First-principles data

tetragonal Rb5NaSOTe [P4mm]; r2SCAN; highest Γ-point phonon frequency of the simulation cell: 426.6 cm^-1; ΔE_mix vs. P4/mmm Rb5NaO2Te and P4/mmm Rb5NaS2Te: 4.561 meV/atom
trigonal AlAsSiSe [P3m1]; r2SCAN+D3(BJ); highest Γ-point phonon frequency of the simulation cell: 503.0 cm^-1
tetragonal NbNiGe [P4/nmm]; MACE-MPA-0 (machine-learned potential); highest Γ-point phonon frequency of the simulation cell: 301.5 cm^-1
orthorhombic Cs2TaF4 [Fmmm]; PET-OMat-S (machine-learned potential); highest Γ-point phonon frequency of the simulation cell: 355.2 cm^-1
monoclinic BiSb3S4F4 [Pm]; PET-MAD-S 1.6+D3(BJ) (machine-learned potential); highest Γ-point phonon frequency of the simulation cell: 345.6 cm^-1
cubic ordered Mg0.75Cd0.25S [P-43m]; LDA; highest Γ-point phonon frequency of the simulation cell: 351.9 cm^-1
Ca2SeS [R-3m]; r2SCAN; highest Γ-point phonon frequency of the simulation cell: 267.5 cm^-1
cubic ordered Mg1.25Cd0.75C [P-43m]; PBEsol; highest Γ-point phonon frequency of the simulation cell: 464.5 cm^-1
BiSI [P3m1]; rVV10; highest Γ-point phonon frequency of the simulation cell: 225.7 cm^-1
In2SnTe5 [P1]; r2SCAN; highest Γ-point phonon frequency of the simulation cell: 182.6 cm^-1
tetragonal GeO2 [I4_1/amd]; r2SCAN; highest Γ-point phonon frequency of the simulation cell: 831.4 cm^-1
cubic MnCd3Te4 [P-43m]; HSE06 (remark: not the ground state); highest Γ-point phonon frequency of the simulation cell: 180.2 cm^-1; largest on-site spin moment: 4.646 μB; ΔE_mix vs. F-43m CdTe and F-43m MnTe: -4.182 meV/atom
triclinic SbAsO2F2 [P1]; rVV10; highest Γ-point phonon frequency of the simulation cell: 691.8 cm^-1; ΔE_mix vs. P21 AsOF and P21 SbOF: -1.642 meV/atom
AlAsO4 [I41/amd]; r2SCAN; highest Γ-point phonon frequency of the simulation cell: 954.3 cm^-1
triclinic MnScAlS2Se2 [P1]; r2SCAN; highest Γ-point phonon frequency of the simulation cell: 420.4 cm^-1; largest on-site spin moment: 4.364 μB
orthorhombic LaScSe2O2 [Aea2]; HISS; highest Γ-point phonon frequency of the simulation cell: 578.2 cm^-1